According to r2SCAN, YHfSbO<sub>6</sub> in No. 163 has an average phonon frequency of the Y atoms of 169 cm-1, an average phonon frequency of the Hf atoms of 154 cm-1, an average phonon frequency of the Sb atoms of 243 cm-1 and an average phonon frequency of the O atoms of 449 cm-1.

At the HSE06 + SOC level, zinc-blende InP in No. 216 shows a Seebeck coefficient at zero doping and 900 K with 1/τ(E) ∝ DOS(E) of -759 μV K⁻¹.

At the r2SCAN level, AgPtTeO<sub>6</sub> in No. 15 shows an rms vibrational amplitude of silver along a single axis at T = 298 K of 0.082 Å, an rms vibrational amplitude of platinum along a single axis at T = 298 K of 0.065 Å, an rms vibrational amplitude of tellurium along a single axis at T = 298 K of 0.066 Å and an rms vibrational amplitude of oxygen along a single axis at T = 298 K of 0.087 Å.

At the r2SCAN+U level, MnSc<sub>2</sub>CrO<sub>6</sub> in No. 14 (at 300 K) shows a lattice thermal conductivity along the a axis of 7.7 W/m-K, a lattice thermal conductivity along the b axis of 9.6 W/m-K and a κ<sub>L</sub>,c of 5.8 W/m-K.

At the HSE06 + SOC level, p-type transport in SrGaSbO<sub>5</sub> in No. 15 shows a (S²σ/τ)_max at T = 300 K of 14 ×10¹⁰ W/(m K² s), a (S²σ/τ)_max at T = 600 K of 20 ×10¹⁰ W/(m K² s) and a (S²σ/τ)_max at T = 900 K of 21 ×10¹⁰ W/(m K² s).

At the r2SCAN + SOC level, free carriers (electrons) in Ba<sub>2</sub>ScInS<sub>5</sub> in No. 36 shows a thermopower at 900 K for a doping level of 1e+18 cm⁻³ of -614 μV K⁻¹, a thermopower at 900 K for a doping level of 1e+19 cm⁻³ of -416 μV K⁻¹, a thermopower at 900 K for a doping level of 1e+20 cm⁻³ of -225 μV K⁻¹ and a thermopower at 900 K for a doping level of 1e+21 cm⁻³ of -64 μV K⁻¹.

At the PBEsol+U level, Cr2O3 in R-3c shows an optical dielectric constant of 6.67, an ionic dielectric constant ε<sub>ion</sub> of 4.51, a refractive index of 2.58, an optical anisotropy Δn of 0.070, a sub-bandgap reflectance of 0.195 and an optical polarizability of 7.53 Å³ per formula unit. Measurements on Cr2O3 (R-3c) find an electronic permittivity of 6.5 (square of refractive index) and a refractive index of 2.551 (hexagonal, at 589 nm).

At the r2SCAN level, AgPF6 in R-3 (remark: without LO-TO splitting) shows a highest-frequency Γ mode without LO–TO splitting of 800 cm-1.

At the r2SCAN level, TbAgSn in P63mc shows a resistivity ρ<sub>a</sub> at T = 300 K of 25 μΩ·cm and a ρ<sub>c</sub>(300 K) of 72 μΩ·cm.

At the r2SCAN and r2SCAN+rVV10 level, BaSrCa<sub>2</sub>Sb<sub>2</sub>O in No. 107 (remark: signs depend on the cell's orientation) shows a linear EO (Pockels) coefficient r<sub>13</sub> of -2.92 pm/V, a linear EO (Pockels) coefficient r<sub>51</sub> of -1.57 pm/V and a linear EO (Pockels) coefficient r<sub>33</sub> of 1.47 pm/V.

According to r2SCAN, YScO<sub>3</sub> in No. 185 has a frequency of the strongest IR mode of 306 cm-1, a highest infrared intensity among the vibrational modes of 1239 km/mol, a sum of infrared (IR) band intensities of 4813 km/mol and a highest infrared-active longitudinal optical mode frequency of 714 cm-1.

At the r2SCAN level, C in Fd-3m (at 600 K) shows a percentage ratio of third-order to harmonic forces under classical thermal sampling of 9, a % of heat-carrying phonon scattering from 4ph processes of 6 and a Wigner coherence term as a percentage of total κ<sub>L</sub> of 0.00.